First-principles data

SevenNet-l3i5 (machine-learned potential) gives Hf3Pd (space group P4/mmm) a maximum zone-centre vibrational frequency of the computational cell of 141.4 cm⁻¹.
DFT (PBEsol) gives NaLi3Be2Te3S (space group Cm) a maximum zone-centre vibrational frequency of the computational cell of 547.3 cm⁻¹.
PET-MAD-S 1.6 (machine-learned potential) gives Zr3Rh2Cu (space group P4/mmm) a maximum zone-centre vibrational frequency of the computational cell of 193.5 cm⁻¹.
DFT (PBEsol) predicts that LiAgInCl3 (space group Imm2) has a maximum zone-centre vibrational frequency of the computational cell of 330.7 cm⁻¹.